Simulation summary

1. Co2BeSi (Fm-3m): a learned potential, at 300 K with vibrations, on a structure that the potential relaxed and DFT didn't finite-temperature volume V at 300 K (MLIP, vibrations included) 9.56 Å³ per atom
2. monoclinic CaBF5 (C2/c, no. 15): r2SCAN+rVV10 (remark: without LO-TO splitting) maximum zone-center phonon frequency (no LO-TO splitting) 1108 cm-1